Calculated properties

Calculations on O$_7$Si$_2$V$_2$ in Fd$\bar{3}$m, no. 227 with r2SCAN+rVV10 with the gap of HSE06, with independent particles yield a 193 nm k value of the film of 0.53 and an index of refraction of the film at 193 nm of 2.34.
Calculations on layered perovskite MoO$_4$Sr$_2$ in I4/mmm, no. 139 with r2SCAN, with independent particles yield a 193 nm k value of the film of 0.70, an index of refraction of the film at 193 nm of 2.18 and a thickness giving an optical density (OD) of 3 at a wavelength of 193 nm of 150 nm.
With r2SCAN, with independent particles, we obtain for NSr$_2$ in R$\bar{3}$m, no. 166 a 193 nm k value of the film of 0.77 and an index of refraction of the film at 193 nm of 1.41.
Calculations on Ge$_6$Ir$_7$Mn$_4$ in Im$\bar{3}$m, no. 229 with r2SCAN, with independent particles yield a 193 nm k value of the film of 1.83, an index of refraction of the film at 193 nm of 1.96 and a thickness giving an optical density (OD) of 3 at a wavelength of 193 nm of 58 nm.
Calculations on Hf$_2$Sb$_3$Te in Cm, no. 8 with r2SCAN+rVV10, with independent particles yield a 193 nm k value of the film of 2.64 and an index of refraction of the film at 193 nm of 1.58.
Calculations on Au$_4$InLi in C2/m, no. 12 with r2SCAN, with independent particles yield a 193 nm k value of the film of 1.45, an index of refraction of the film at 193 nm of 1.31 and a thickness giving an optical density (OD) of 3 at a wavelength of 193 nm of 76 nm.
With r2SCAN with the gap of HSE06, with independent particles, we obtain for KOsO3 in Pm-3m a 193 nm k value of the film of 0.53 and an index of refraction of the film at 193 nm of 1.37.
With r2SCAN, with independent particles, we obtain for Sc$_2$SeSi in R$\bar{3}$m, no. 166 a 193 nm k value of the film of 1.90 and an index of refraction of the film at 193 nm of 1.62.
Calculations on AsBiCd in P1, no. 1 with r2SCAN, with independent particles yield a 193 nm k value of the film of 1.95 and an index of refraction of the film at 193 nm of 0.83.
Calculations on Ba$_2$Ge$_4$Ir$_4$Mg in Cmcm, no. 63 with r2SCAN+rVV10, with independent particles yield a 193 nm k value of the film of 1.78, an index of refraction of the film at 193 nm of 1.84 and a thickness giving an optical density (OD) of 3 at a wavelength of 193 nm of 60 nm.
Calculations on Fe$_8$Si in I4/mmm, no. 139 with r2SCAN, with independent particles yield a 193 nm k value of the film of 1.60, an index of refraction of the film at 193 nm of 1.42 and a thickness giving an optical density (OD) of 3 at a wavelength of 193 nm of 68 nm.
Calculations on BiGdSr in I4/mmm, no. 139 with r2SCAN, with independent particles yield a 193 nm k value of the film of 1.89 and an index of refraction of the film at 193 nm of 1.17.
Calculations on O$_4$RuZn in P2/c, no. 13 with r2SCAN with the gap of HSE06, with independent particles yield a 193 nm k value of the film of 1.19, an index of refraction of the film at 193 nm of 2.18 and a thickness giving an optical density (OD) of 3 at a wavelength of 193 nm of 88 nm.
With r2SCAN, with independent particles, we obtain for As$_7$Pd$_{12}$Pr$_2$ in P$\bar{3}$, no. 147 a 193 nm k value of the film of 1.83 and an index of refraction of the film at 193 nm of 1.80.
Calculations on NaO$_6$SbSrZr in F$\bar{4}$3m, no. 216 with r2SCAN with the gap of HSE06, with independent particles yield a 193 nm k value of the film of 0.06 and an index of refraction of the film at 193 nm of 2.61.
Calculations on O$_8$V$_2$Zn$_3$ in P$\bar{1}$, no. 2 with r2SCAN+U with the gap of HSE06, with independent particles yield a 193 nm k value of the film of 0.85 and an index of refraction of the film at 193 nm of 2.44.